DFT results

Hg₄Zn₂S₃Se₃ (P3m1, #156) | Stillinger-Weber (force field) | lowest optical phonon frequency at Γ (imaginary shown as negative) 27.02 cm⁻¹
Na₂BaSiTe₄ (I4̄2m, #121) | HISS | computed direct band gap 2.019 eV
Ga2AlBAs4 (R3m) | r2SCAN0+SOC | V/N 20.2 Å³/atom
Cd2Pb2SeTe3 (R3m) | PBEsol | computed direct band gap 1.167 eV
RbCdAs (P4/nmm, #129) | PET-MAD-S 1.6 (machine-learned potential) | lowest optical phonon frequency at Γ (imaginary shown as negative) 64.99 cm⁻¹ | directionally averaged lattice thermal conductivity κ_L at 300 K 1.641 W/mK | 300 K lattice thermal conductivity (LTC) transverse to the c axis 2.067 W/mK | lattice thermal conductivity parallel to c (300 K) 0.788 W/mK | direction-averaged lattice contribution to the thermal conductivity at 300 K with every element isotopically pure 1.645 W/mK
Cs2Co4Se3S (Amm2) | HSE06 | mean density of states in a window of roughly ±0.2 eV centred on E_F 0.150 states/eV per atom | electron spin polarization in an energy window around E_F -100 % | largest atomic spin magnetic moment 2.361 μ_B
La2ZnPdO6 (R-3) | LDA | computed direct band gap 1.474 eV
Sn₄Se₃Te (Pmmm, #47) | r2SCAN | E_f -0.36 eV/atom
ε-TaN (P6̄2m, #189), -0.8% (0001) biaxial strain | r2SCAN (remark: without LO-TO splitting) | top zone-centre optical mode 716 cm⁻¹
Ti₄C₂GeZn (P6̄m2, #187), in the Ti₄C₂GeSn lattice | LDA | mean density of states in a window of roughly ±0.2 eV centred on E_F 0.550 states/eV per atom
SrAu₃Ga₂ (P6/mmm, #191) | PBEsol (remark: without LO-TO splitting) | top zone-centre optical mode 196 cm⁻¹
Sn₃Pb₃Si₂ (P3m1, #156), +0.5% (0001) biaxial strain | HSE06 | computed band gap 0.00 eV